DFT results

formula, case, theory, remark, result
In-Zn-O in the amorphous phase (In:Zn at. ratio 2:1), "In atom (bonded to 5 O at 2.12 to 2.18 Å), pristine, quenched model 7", LAK on r²SCAN geometries, "such values missed their lab check, which had only other elements; a learned potential made the glass", quadrupole coupling C_Q of ¹¹⁵In 286 MHz
In-Ga-O in the amorphous phase (In:Ga at. ratio 2:1), "In atom (bonded to 5 O at 2.04 to 2.18 Å), pristine, quenched model 3", r²SCAN with semicore states, "such values missed their lab check, which had only other elements; a learned potential made the glass", quadrupole coupling C_Q of ¹¹⁵In 278 MHz
amorphous In-Ga-Zn-O (In:Ga:Zn = 3:2:1), "In atom (bonded to 6 O; 3.33 Å from the defect) at an O vacancy with one H 3.5 Å away (charge -1; as H on metal; the missing O was bonded to 1 Ga and 3 Zn; the metals nearest to the vacant site are Zn at 1.5 Å, Ga at 1.7 Å, Zn at 2.0 Å, In at 3.3 Å and Ga at 3.5 Å)", r2SCAN meta-GGA, "such values missed their lab check, which had only other elements; a learned potential made the glass; metals trap two of the electrons, and in HSE06 such forms are almost never as stable as charge +1", quadrupole coupling C_Q of ¹¹⁵In 209 MHz; field-gradient asymmetry η 0.37
amorphous In-Ga-Zn-O (In:Ga:Zn = 3:1:1), "In atom (bonded to 6 O at 2.04 to 2.32 Å), pristine, quenched model 6", LAK on r²SCAN geometries, "such values missed their lab check, which had only other elements; a learned potential made the glass", quadrupole coupling C_Q of ¹¹⁵In 276 MHz
In-Ga-O in the amorphous phase (In:Ga at. ratio 1:5), "In atom (neighbours O at 2.15, 2.16, 2.16 and 2.23 Å; H at 1.68 Å; nearest metal Ga at 2.87 Å; 1.68 Å from the defect) at an O vacancy holding one H (charge -1; as H on metal; the missing O was bonded to 1 In and 2 Ga; nearest metals Ga at 1.4 Å, Ga at 1.6 Å, In at 2.4 Å, Ga at 2.9 Å and Ga at 3.4 Å)", LAK on r²SCAN geometries, "such values missed their lab check, which had only other elements; a learned potential made the glass; metals trap two of the electrons, and in HSE06 such forms are almost never as stable as charge +1", quadrupole coupling C_Q of ¹¹⁵In -379 MHz; field-gradient asymmetry η 0.28
In-Ga-O in the amorphous phase (In:Ga at. ratio 1:1), "In atom (bonded to 5 O at 2.07 to 2.32 Å), pristine, quenched model 6", LAK on r²SCAN geometries, "such values missed their lab check, which had only other elements; a learned potential made the glass", quadrupole coupling C_Q of ¹¹⁵In 275 MHz
amorphous In2O3, "In atom (bonded to 5 O at 2.03 to 2.21 Å), defect-free, quenched sample 7", LAK on r²SCAN geometries, "such values missed their lab check, which had only other elements; a learned potential made the glass", quadrupole coupling C_Q of ¹¹⁵In -192 MHz
In-Zn-O in the amorphous phase (In:Zn at. ratio 1:1), "In atom (bonded to 6 O at 2.13 to 2.32 Å), pristine, quenched model 6", r²SCAN with semicore states, "such values missed their lab check, which had only other elements; a learned potential made the glass", quadrupole coupling C_Q of ¹¹⁵In 245 MHz
amorphous In-Ga-Zn-O (In:Ga:Zn = 2:3:1), "In atom (bonded to 5 O; 3.10 Å from the defect) at an O vacancy holding two H (charge 0; as two H on metals; the missing O was bonded to 1 In and 2 Ga; nearest metals In at 1.9 Å, Ga at 2.0 Å, Ga at 2.5 Å, Ga at 3.2 Å and Ga at 3.6 Å)", HSE06 on r²SCAN geometries, "such values missed their lab check, which had only other elements; a learned potential made the glass; includes a lasting rearrangement of the glass", quadrupole coupling C_Q of ¹¹⁵In 185 MHz
amorphous In-Ga-Zn-O (In:Ga:Zn = 2:1:3), "In atom (bonded to 5 O at 2.03 to 2.57 Å), pristine, quenched model 6", LAK on r²SCAN geometries, "such values missed their lab check, which had only other elements; a learned potential made the glass", quadrupole coupling C_Q of ¹¹⁵In -275 MHz
amorphous In-Ga-Zn oxide (In:Ga:Zn = 1:2:1), "In atom (bonded to 6 O at 2.05 to 2.30 Å), defect-free, quenched sample 7", r²SCAN with semicore states, "such values missed their lab check, which had only other elements; a learned potential made the glass", quadrupole coupling C_Q of ¹¹⁵In -204 MHz
In-Zn-O in the amorphous phase (In:Zn at. ratio 5:1), "In atom (bonded to 5 O; 3.37 Å from the defect) at interstitial H (charge +1; as a hydroxyl; nearest metals In at 2.6 Å, In at 2.6 Å, In at 2.6 Å, In at 2.8 Å and In at 3.4 Å)", r2SCAN meta-GGA, "such values missed their lab check, which had only other elements; a learned potential made the glass; the sign means little, as η is near 1", quadrupole coupling C_Q of ¹¹⁵In -191 MHz; field-gradient asymmetry η 0.97
amorphous In-Ga-Zn oxide (In:Ga:Zn = 10:1:1), "In atom (neighbours O at 2.09, 2.15, 2.16 and 2.21 Å; H at 1.74 Å; nearest metal Zn at 3.12 Å; 1.74 Å from the defect) at an O vacancy holding one H (charge -1; as H on metal; the missing O was bonded to 4 In; nearest metals In at 2.0 Å, In at 2.0 Å, In at 2.5 Å, In at 2.5 Å and Zn at 3.4 Å)", LAK on r²SCAN geometries, "such values missed their lab check, which had only other elements; a learned potential made the glass; it may ionize in a larger cell; metals trap two of the electrons, and in HSE06 such forms are almost never as stable as charge +1", quadrupole coupling C_Q of ¹¹⁵In -380 MHz; field-gradient asymmetry η 0.52
In-Zn-O in the amorphous phase (In:Zn at. ratio 1:2), "In atom (bonded to 6 O at 2.12 to 2.33 Å), pristine, quenched model 7", r²SCAN with semicore states, "such values missed their lab check, which had only other elements; a learned potential made the glass", quadrupole coupling C_Q of ¹¹⁵In -157 MHz
amorphous In-Ga oxide (In:Ga = 3:1), "In atom (bonded to 6 O; 3.86 Å from the defect) at an O vacancy with one H 2.3 Å away (charge -1; as H on metal; the missing O was bonded to 3 In; the metals nearest to the vacant site are In at 1.3 Å, In at 2.0 Å, In at 2.5 Å, In at 3.7 Å and In at 3.8 Å)", LAK on r²SCAN geometries, "such values missed their lab check, which had only other elements; a learned potential made the glass; the structure isn't a minimum in HSE06; it may ionize in a larger cell; metals trap two of the electrons, and in HSE06 such forms are almost never as stable as charge +1", quadrupole coupling C_Q of ¹¹⁵In 133 MHz
In-Ga-O in the amorphous phase (In:Ga at. ratio 1:2), "In atom (bonded to 6 O; 3.35 Å from the defect) at interstitial H (charge -1; as H on metal; nearest metals Ga at 1.7 Å, Ga at 1.9 Å, In at 3.3 Å, Ga at 3.4 Å and Ga at 3.4 Å)", LAK on r²SCAN geometries, "such values missed their lab check, which had only other elements; a learned potential made the glass; usually not the lowest form at this charge; the sign means little, as η is near 1", quadrupole coupling C_Q of ¹¹⁵In -206 MHz